formula  symmetry  method  magnetic moment per atom [μ_B/atom]
Na₃VBr₆  C2  GGA-PBEsol  0.20